## NiCuSb2 (nickel copper antimonide) (No. 164), (11-20) surface plane, t_film = 8.1 Å
PET-OMat-S (machine-learned potential) results
surface energy: 0.83 J m-2

## ZrSn3Se8 (zirconium tin selenide) (No. 164)
optB88-vdW results
remark: doubtful
elastic stiffness constant C44: 8.10 GPa
Poisson's ratio (Hill): 0.295

## Ag3In intermetallic (No. 164), (10-10) surface plane, t_film = 7.8 Å
rev-vdW-DF2 results
remark: doubtful: it includes the strain energy of another functional's geometry
surface energy: 0.66 J m-2

## Sb2STe2 (No. 160)
PET-OMAD-S+D3(BJ) (machine-learned potential) results
V/N: 27.0 Å^3/atom

## ordered PdSi0.5Ge0.5 (No. 26), C_Si defect, 1 out of 8
PET-OMat-S (machine-learned potential) results
substitutional energy: 4.13 eV

## BSbO4 (No. 82), Va_Sb⁰ defect, 24-atom supercell, elemental reference states
r2SCAN+D4 results
remark: doubtful: it includes the strain energy of another functional's geometry
E_form: 10.97 eV

## zinc-blende AlP (F-43m), (110) surface, 9.7 Å film
r2SCAN results
IP: 5.99 eV

## theta-Al2O3, Va_Al⁰ defect (6-fold site), 30-atom cell, O-rich growth conditions
MACE-MPA-0+D3(BJ) (machine-learned potential) results
E_form: 4.91 eV

## NaBiZrTiO6 (No. 8)
PBE results
remark: doubtful
reciprocal of the direction-averaged inverse hole effective mass: 1.685 mₑ

## chalcopyrite CuGaSe2, Zn_Ga defect, 1 out of 8
PBE results
a-axis length: 5.655 Å
unit-cell parameter c: 11.32 Å
mean dopant–neighbour distance over the 4 closest atoms: 2.475 Å
relative change in mean atomic volume: -0.303 %

## phenacite-type Ge3N4, (0001) surface plane, t_film = 7.8 Å
PBEsol+D3(BJ) results
IP: 5.82 eV

## HfTi3 (Pmmm), (110) surface, 7.3 Å film
PET-MAD-S 1.6 (machine-learned potential) results
surface energy: 2.01 J m-2